Compound, Symmetry, Method, Debye temperature derived from elastic moduli [K], experiment
Al2NiRu, P4/mmm, hybrid DFT (HSE06), 574.1, -
AlInMgTe4, I-4, DFT (PBEsol), 181.4, -
platinum, R-3m, EAM (force field), 169.4, "Pt (fcc, Fm-3m): Debye temperature = 225 K (298 K)"
CIn2S, I-42d, PBEsol+D3, 311.9, -